DFT results

CsCuO2 (Fd-3m) was studied in r2SCAN+rVV10, where its largest atom-resolved magnetic moment equals 0.07 μB, its spontaneous magnetization equals 0.02 T and its magnitude of the spin polarisation P at the Fermi energy equals 48 %.
Na5Mn6As6 (Cmm2) was studied in PBE, where its largest atom-resolved magnetic moment equals 3.27 μB, its spontaneous magnetization equals 0.00 T, its magnitude of the spin polarisation P at the Fermi energy equals 0.0 % and its energy of the lowest non-ferromagnetic order relative to the ferromagnetic state equals -287 meV per magnetic atom.
Rb2FeVO5 (P2_12_12_1) was studied in r2SCAN, where its largest atom-resolved magnetic moment equals 3.52 μB, its spontaneous magnetization equals 0.00 T and its energy of the lowest non-ferromagnetic order relative to the ferromagnetic state equals -292 meV per magnetic atom.
Within r2SCAN, Gd2TlN (P6_3/mmc) is found to have a largest atom-resolved magnetic moment of 7.08 μB, a spontaneous magnetization of 0.00 T, a magnitude of the spin polarisation P at the Fermi energy of 0.0 % and an energy of the lowest non-ferromagnetic order relative to the ferromagnetic state of -30 meV per magnetic atom.
CoC4N3 (C2/m) was studied in r2SCAN+rVV10, where its largest atom-resolved magnetic moment equals 1.66 μB, its spontaneous magnetization equals 0.00 T and its energy of the lowest non-ferromagnetic order relative to the ferromagnetic state equals -81 meV per magnetic atom.
Within r2SCAN, U3N4S (R-3m) is found to have a largest atom-resolved magnetic moment of 1.19 μB, a spontaneous magnetization of 0.38 T, a magnitude of the spin polarisation P at the Fermi energy of 100 % and an energy of the lowest non-ferromagnetic order relative to the ferromagnetic state of 6 meV per magnetic atom.
Within r2SCAN, ZnNi3Fe2O8 (Imm2) is found to have a largest atom-resolved magnetic moment of 3.78 μB, a spontaneous magnetization of 0.82 T, a magnitude of the spin polarisation P at the Fermi energy of 100 % and an energy of the lowest non-ferromagnetic order relative to the ferromagnetic state of -130 meV per magnetic atom.
ScCo4As2 (P4_2/mnm) was studied in r2SCAN, where its largest atom-resolved magnetic moment equals 1.60 μB, its spontaneous magnetization equals 0.74 T, its magnitude of the spin polarisation P at the Fermi energy equals 44 % and its energy of the lowest non-ferromagnetic order relative to the ferromagnetic state equals 14 meV per magnetic atom.
BaLaCuFeO5 (P4mm) was studied in r2SCAN+U, where its largest atom-resolved magnetic moment equals 3.68 μB, its spontaneous magnetization equals 0.00 T and its energy of the lowest non-ferromagnetic order relative to the ferromagnetic state equals -118 meV per magnetic atom.
Within r2SCAN, CsFeVO4 (I-4) is found to have a largest atom-resolved magnetic moment of 3.33 μB, a spontaneous magnetization of 0.33 T, a magnitude of the spin polarisation P at the Fermi energy of 100 % and an energy of the lowest non-ferromagnetic order relative to the ferromagnetic state of 38 meV per magnetic atom.
Within r2SCAN+rVV10, Mn2Sc7S10 (C2/m) is found to have a largest atom-resolved magnetic moment of 4.17 μB, a spontaneous magnetization of 0.00 T, a magnitude of the spin polarisation P at the Fermi energy of 0.0 % and an energy of the lowest non-ferromagnetic order relative to the ferromagnetic state of -7 meV per magnetic atom.
WF3 (Im-3) was studied in r2SCAN+U, where its largest atom-resolved magnetic moment equals 1.51 μB, its spontaneous magnetization equals 0.00 T and its energy of the lowest non-ferromagnetic order relative to the ferromagnetic state equals -26 meV per magnetic atom.
Within PBE+U, NiReF6 (R-3) is found to have a largest atom-resolved magnetic moment of 1.75 μB, a spontaneous magnetization of 0.11 T and an energy of the lowest non-ferromagnetic order relative to the ferromagnetic state of -28 meV per magnetic atom.
Within r2SCAN+rVV10, Na2FeSe2 (Ibam) is found to have a largest atom-resolved magnetic moment of 3.32 μB, a spontaneous magnetization of 0.00 T and an energy of the lowest non-ferromagnetic order relative to the ferromagnetic state of -13 meV per magnetic atom.
Within r2SCAN+U, Ba2CrWO6 (I4/mmm) is found to have a largest atom-resolved magnetic moment of 3.03 μB, a spontaneous magnetization of 0.00 T and an energy of the lowest non-ferromagnetic order relative to the ferromagnetic state of -22 meV per magnetic atom.
LiFe4AlO8 (C2/m) was studied in r2SCAN, where its largest atom-resolved magnetic moment equals 3.79 μB, its spontaneous magnetization equals 0.00 T and its energy of the lowest non-ferromagnetic order relative to the ferromagnetic state equals -324 meV per magnetic atom. Experiment gives Li(Fe0.8Al0.2)5O8 (alloy) a saturation moment per atom of 0.0886 μB (absolute saturation, 0 K).
Li3MnO4 (Pmn2_1) was studied in r2SCAN+U, where its largest atom-resolved magnetic moment equals 1.58 μB, its spontaneous magnetization equals 0.28 T and its energy of the lowest non-ferromagnetic order relative to the ferromagnetic state equals 1 meV per magnetic atom.
CoOsBe4 (P321) was studied in r2SCAN, where its largest atom-resolved magnetic moment equals 1.34 μB, its spontaneous magnetization equals 0.10 T, its magnitude of the spin polarisation P at the Fermi energy equals 16 % and its energy of the lowest non-ferromagnetic order relative to the ferromagnetic state equals -10 meV per magnetic atom.
Co3Rh3Ga2B (P-62m) was studied in r2SCAN, where its largest atom-resolved magnetic moment equals 1.61 μB, its spontaneous magnetization equals 0.58 T, its magnitude of the spin polarisation P at the Fermi energy equals 30 % and its energy of the lowest non-ferromagnetic order relative to the ferromagnetic state equals 8 meV per magnetic atom.
TlVWCl6 (P3m1) was studied in r2SCAN+U, where its largest atom-resolved magnetic moment equals 2.43 μB, its spontaneous magnetization equals 0.00 T and its energy of the lowest non-ferromagnetic order relative to the ferromagnetic state equals -201 meV per magnetic atom.
Within r2SCAN, La2AuRuO6 (Pnnm) is found to have a largest atom-resolved magnetic moment of 1.51 μB, a spontaneous magnetization of 0.00 T and an energy of the lowest non-ferromagnetic order relative to the ferromagnetic state of -6 meV per magnetic atom.
PdCr2O4 (I41/amd) was studied in r2SCAN, where its largest atom-resolved magnetic moment equals 2.34 μB, its spontaneous magnetization equals 0.61 T and its magnitude of the spin polarisation P at the Fermi energy equals 100 %.
Within r2SCAN, Mn7O8(AsO4) (P-4m2) (remark: the magnetic order is undecided) is found to have a largest atom-resolved magnetic moment of 3.99 μB, a spontaneous magnetization of 1.54 T, a magnitude of the spin polarisation P at the Fermi energy of 100 % and an energy of the lowest non-ferromagnetic order relative to the ferromagnetic state of 0.0 meV per magnetic atom.
Fe5(PO4)3(OH) (P2_1) was studied in r2SCAN+U (remark: the magnetic order is undecided), where its largest atom-resolved magnetic moment equals 3.51 μB, its spontaneous magnetization equals 0.20 T and its energy of the lowest non-ferromagnetic order relative to the ferromagnetic state equals -6 meV per magnetic atom.
YAlCrS4 (I-4) was studied in r2SCAN+rVV10, where its largest atom-resolved magnetic moment equals 3.26 μB, its spontaneous magnetization equals 0.00 T and its energy of the lowest non-ferromagnetic order relative to the ferromagnetic state equals -8.9 meV per magnetic atom.
Within r2SCAN, Co4Ni (P4/mmm) is found to have a largest atom-resolved magnetic moment of 2.07 μB, a spontaneous magnetization of 1.78 T, a magnitude of the spin polarisation P at the Fermi energy of 70 % and an energy of the lowest non-ferromagnetic order relative to the ferromagnetic state of 52 meV per magnetic atom. Measurements on Ni0.2Co0.8 (alloy, hcp, P63/mmc) find a saturation magnetisation of 1.635 T.
Within r2SCAN+rVV10, Co3Ti2O8 (Imm2) is found to have a largest atom-resolved magnetic moment of 2.40 μB, a spontaneous magnetization of 0.00 T and an energy of the lowest non-ferromagnetic order relative to the ferromagnetic state of -9 meV per magnetic atom.
BaMn2CmO6 (P4/mmm) was studied in r2SCAN, where its largest atom-resolved magnetic moment equals 6.63 μB, its spontaneous magnetization equals 0.00 T, its magnitude of the spin polarisation P at the Fermi energy equals 100 % and its energy of the lowest non-ferromagnetic order relative to the ferromagnetic state equals -8 meV per magnetic atom.
Fe2GeS4 (P-42m) was studied in r2SCAN, where its largest atom-resolved magnetic moment equals 3.13 μB, its spontaneous magnetization equals 0.00 T and its energy of the lowest non-ferromagnetic order relative to the ferromagnetic state equals -210.5 meV per magnetic atom. When Fe2GeS4 (phase not stated) is measured, the ordered moment is 3.6 μB (for Fe, 4.2 K, Fe II site).
K3CrS4 (Fmm2) was studied in PBE, where its largest atom-resolved magnetic moment equals 0.94 μB, its spontaneous magnetization equals 0.05 T, its magnitude of the spin polarisation P at the Fermi energy equals 100 % and its energy of the lowest non-ferromagnetic order relative to the ferromagnetic state equals 5 meV per magnetic atom.
CdMnO3 (Pnma) was studied in r2SCAN, where its largest atom-resolved magnetic moment equals 2.47 μB, its spontaneous magnetization equals 0.00 T and its energy of the lowest non-ferromagnetic order relative to the ferromagnetic state equals -18 meV per magnetic atom.
Within r2SCAN+rVV10, BaFeON (I2_12_12_1) is found to have a largest atom-resolved magnetic moment of 3.24 μB, a spontaneous magnetization of 0.00 T and an energy of the lowest non-ferromagnetic order relative to the ferromagnetic state of -577.8 meV per magnetic atom.